First-principles data

[DFT-PBEsol] cubic Ir in Fm-3m, 15-atom triangular iridium adislands on the (111) face, 6×6 cell, unreconstructed, 1 ML high in bulk stacking, all A-step edges (square microfacets) vs. all B-step edges (triangular microfacets) (remark: not checked against measurements; includes the corners and the periodic images): energy of the A-step island minus the B-step island's = 1030 meV, energy of the A-step island minus the B-step island's (per atomic spacing of perimeter) = 62.7 meV